According to DFT (r2SCAN), molybdenum at the coincidence-lattice interface of iridium (111) with the aluminum-terminated (0001) face of α-phase Al₂O₃ (substitutional at the Ir site under greatest compression, 0.77 nm² per solute, 3:1 supercell matching, rotation 30°, in-plane strain in Al₂O₃ of -1.1% and -1.1%) (remark: not checked against measurements; an idealized interface, with no sites tried inside the Al2O3; the cell's two interfaces act on each other across the thin layer) has a segregation energy from a substitutional site in bulk Ir (negative if bound) of -0.37 eV.
At the DFT (r2SCAN) level, O at the Ir(111)/β-Si₃N₄(0001) coincidence interface (preferred interstitial site, one solute in every 1.60 nm², 25:3 surface cells coincident, 30° twist, Si₃N₄ lattice strained by 3.2% and 3.2%) (remark: not checked against measurements; an idealized interface, with no sites tried inside the Si3N4) shows a segregation energy from a substitutional site in bulk Ir (negative if bound) of -3.64 eV.
According to DFT (r2SCAN), Zn at the Σ9 (114)[1-10] symmetric tilt grain boundary in fcc Ir (substituting on the most compressed Ir site, one solute atom per 1.25 nm²) (remark: this method missed its lab check) has a segregation energy from a substitutional site in bulk Ir (negative if bound) of 0.03 eV.
At the DFT (r2SCAN) level, Ag at the Ir(111)/α-quartz SiO₂(0001) coincidence interface with O-terminated SiO₂ (substitutional at the Ir site under greatest compression, 0.83 nm² per solute, 13:4 supercell matching, rotation 13.9°, in-plane strain in SiO₂ of -0.4% and -0.4%) (remark: not checked against measurements; an idealized interface, with no sites tried inside the SiO2; the partner has distorted) shows a segregation energy from a substitutional site in bulk Ir (negative if bound) of 0.20 eV.
According to RPBE+D4, Mn at the coincidence interface of Ir(111) with two sheets of graphene (one solute atom per 0.83 nm², matched at 13:16 surface cells, rotated by 13.9°, graphene strained by -0.5% and -0.5%) (remark: not checked against measurements; an idealized interface, with no sites tried inside the graphene) has a segregation energy from a substitutional site in bulk Ir (negative if bound) (most stable site) of -0.29 eV.
According to DFT (PBEsol), Ru at the coincidence interface of Ir(111) with N-terminated TiN(111) (one solute atom per 1.02 nm², matched at 16:13 surface cells, rotated by 13.9°, TiN strained by 0.8% and 0.8%) (remark: not checked against measurements; an idealized interface, with no sites tried inside the TiN) has a segregation energy from a substitutional site in bulk Ir (negative if bound) (most stable site) of -0.49 eV.
At the DFT (r2SCAN) level, Ru at the coincidence interface of Ir(111) with N-terminated wurtzite AlN(000-1) (substituting on the most compressed Ir site, one solute atom per 0.77 nm², matched at 4:3 surface cells, rotated by 30°, AlN strained by 1% and 1%) (remark: not checked against measurements; an idealized interface, with no sites tried inside the AlN) shows a segregation energy from a substitutional site in bulk Ir (negative if bound) of 0.05 eV.